DFT results

crystal	symmetry	case	method	result	observed
Gd2NH2F	P-3m1	-	DFT-r2SCAN	volume 11.4 Å3/atom	-
Mn2AlOsO6	R3	-	r2SCAN+U	magnetic moment 0.70 μB per atom	-
Sr3SnH2	Cmcm	-	DFT-r2SCAN	volume 27.1 Å3/atom	-
SrCaAu2Ge2	P-6m2	-	DFT-r2SCAN	ρ 8.19 g cm⁻³; cohesive energy E_c 3.85 eV/atom; total density of states (TDOS) at E_F 0.29 per eV per atom	-
Ce3Co8P6	Cmmm	-	DFT-r2SCAN	calculated electronic band gap 0.00 eV	-
CrO2F2	Fdd2	compare: mixture	PBEsol against the same mixture	ΔE vs. competing-phase mixture (PBEsol) -151 meV atom⁻¹	-
HoMgCu2Zn2	Imm2	-	DFT-PBEsol	volume 15.8 Å3/atom	-
AgHgMnCl5	Cc	-	r2SCAN+rVV10	magnetic moment 0.00 μB per atom	-
Nb4O5I10	C2	-	HSE06+D3	calculated electronic band gap 1.41 eV	-
CaO	-	-	DFT-r2SCAN	formation energy per atom -3.22 eV/atom	formation enthalpy = -634.92 kJ/mol (lime, 298.15 K)
KAg2PO4	I-42m	-	r2SCAN+rVV10	magnetic moment 0.00 μB per atom	-
Na2PdSb2	Cmcm	-	r2SCAN+rVV10	ρ 5.03 g cm⁻³; E_compound − E_competing phases 34 meV atom⁻¹; cohesive energy E_c 2.91 eV/atom	-
Cd3C2Se2I4	Pm	-	DFT-HSE06	formation energy per atom -0.20 eV/atom	-
SrNdFeO4	Cmcm	-	r2SCAN+U	formation energy per atom -2.86 eV/atom	-
Mn2TlAsTe	I4mm	-	r2SCANh	calculated smallest valence-to-conduction band separation at the same k-point 1.69 eV; ρ 6.35 g cm⁻³	-
PuF4	P-421c	-	DFT-HSE06	site magnetic moment (max.) 3.60 μ_B; saturation magnetic polarisation J_s 0.69 T; magnetic energy difference ΔE = E_other − E_FM (lowest-energy other order) 0.0 meV per magnetic atom	-